Computed values

Calculations on B6 Nb1 Sc1 Ti1 (space group P6mm) with DFT (r2SCAN) yield a net moment of 0.00 μB/atom.
Calculations on In1 Pb5 Te4 (space group I4/mmm) with PBEsol, from the Fermi surface yield a mean plasma frequency of 4.35 eV.
With Boltzmann equation in PET-OMat, on a structure that the potential relaxed and DFT didn't, we obtain for magnesium ferrite (space group Fd-3m) (temperature: 300) a mean lattice thermal conductivity at 300 K by the Boltzmann equation in a learned potential of 19.60 W/(m K), a lattice thermal conductivity in its best direction at 300 K by the Boltzmann equation in a learned potential of 19.60 W/(m K), a lattice thermal conductivity in its worst direction at 300 K by the Boltzmann equation in a learned potential of 19.60 W/(m K), a ratio of the best direction's lattice thermal conductivity to the worst's at 300 K by the Boltzmann equation in a learned potential of 1.00, a mean lattice thermal conductivity with one isotope of each element at 300 K by the Boltzmann equation in a learned potential of 19.75 W/(m K) and a mean width of the phonons, as a share of their frequency, at 300 K by the Boltzmann equation in a learned potential of 1.52 %.
With r2SCAN+rVV10, we obtain for As2 La16 O16 Se2 Te3 (space group C2/m) an energy above competing phases of 99 meV/atom and a cohesive energy of 6.60 eV/atom.